TaNiIn in F-43m
functional: r2SCAN meta-GGA
K_0: 160 GPa

NaLiSc2Te4 in P-3m1
functional: r2SCAN+rVV10
K_0: 38 GPa